DFT results

PET-OMat-S (machine-learned potential) gives W2RuCu (P4/mmm) a wavenumber of the lowest-lying optical phonon at the Brillouin zone centre (negative if imaginary) of 108.1 cm^-1. DFT-PBEsol predicts that PbHfSe3 (Pm-3m) has a wavenumber of the lowest-lying optical phonon at the Brillouin zone centre (negative if imaginary) of -90.63 cm^-1.